Computed values

TaP (space group I4₁md), free-standing 0.57 nm thick (001) film, asymmetric slab of 4 atomic layers, Ta-terminated top surface, 300 K, transport along the higher-conductivity in-plane <100> direction by PBEsol on rescaled r²SCAN geometries (remark: not checked against measurements; functionals differ widely on its moments) => ballistic conductance per width 5.42 G₀/nm, ballistic conductance per cross-sectional area 0.742 ×10¹⁵ S/m², ratio to the bulk's ballistic conductance per area 14.6, ratio to the bulk's conductivity (at the same constant relaxation time) 8.30, share of the ballistic conductance in the majority spin channel 60 %
amorphous In-Ga-Zn-O (In:Ga:Zn = 1:1:2), Zn atom (bonded to 4 O at 1.92 to 2.06 Å), defect-free, melt-quenched sample 3 by LAK on r²SCAN geometries (remark: such values missed their lab check; a learned potential made the glass) => quadrupole coupling C_Q of ⁶⁷Zn 30.1 MHz
gaseous AlH2(NMe2), name: (dimethylamido)dihydridoaluminium by binary-encounter-Bethe (BEB) theory on Hartree-Fock orbitals with an ωB97M-V threshold (remark: not checked against measurements) => total electron-impact ionization cross section at 10 eV 0.255 Å², total electron-impact ionization cross section at 12 eV 0.665 Å², total electron-impact ionization cross section at 15 eV 1.84 Å², total electron-impact ionization cross section at 20 eV 4.50 Å², total electron-impact ionization cross section at 30 eV 8.26 Å², total electron-impact ionization cross section at 50 eV 11.1 Å²
Hf₀.₅Zr₀.₅O₂ (polar orthorhombic Pca2₁) doped with Ga on 6.25% of the cation sublattice and charge-balanced by vacancies on 1.56% of O sites, 0 GPa, one Hf₁₅Zr₁₅Ga₂O₆₃ quasirandom supercell, lowest of the unconstrained ferroelectric switching paths found, 32 formula units by HSE06 on r²SCAN+rVV10 geometries (remark: not checked against measurements) => switching barrier 26.6 meV per formula unit
β-Ga₂O₃, mercury-for-gallium substitution, Ga site surrounded by 6 O atoms averaging 2.00 Å away, m_tot(q = +1) = 2 μB, m_tot(q = 0) = 1 μB by HISS (remark: this method missed its lab check) => transition level above valence band (+1/0) 1.54 eV, transition level below conduction band (+1/0) 3.86 eV
organosilicate glass (SiCOH) with 25% of its bridges as Si-CH₂-Si (Si₃₂C₁₆O₄₈H₃₂ model), reaction Si-O + NH3 → Si-NH2 + H-O of one molecule with one Si-O bond, transition state for attack on a representative 1.62 Å Si–O bond, attacked Si coordinated by 4 O, leaving O by 2 Si at 136° to that bond by r²SCAN+rVV10 (remark: the glass is a bond-switching model) => imaginary wavenumber with the rest of the glass held still 709 cm-1, distance from the attacked Si to the leaving O 2.03 Å, distance from the attacked Si to the molecule's N 1.86 Å, distance from the molecule's N to the transferred H 1.35 Å, distance from the leaving O to the transferred H 1.14 Å
FeSi-type CoSi, silicon on the cobalt site by PBEsol (remark: not checked against measurements) => lowest principal value of the elastic dipole (positive if it expands the crystal) 7.7 eV, middle principal value of the elastic dipole (positive if it expands the crystal) 7.7 eV, highest principal value of the elastic dipole (positive if it expands the crystal) 10.4 eV
(110) face of bare tungsten, ordered monolayer of the alcohol C12H26O (R-OH → RO* + ½ H2, R = dodecyl), molecular coverage 3.54 nm⁻², 1 per periodic cell by rev-vdW-DF2 => number of gauche bonds in the tails 0 per cell, mean number of bonds to the surface 3 per molecule, mean bond length from the molecule's O to the surface's W 2.20 Å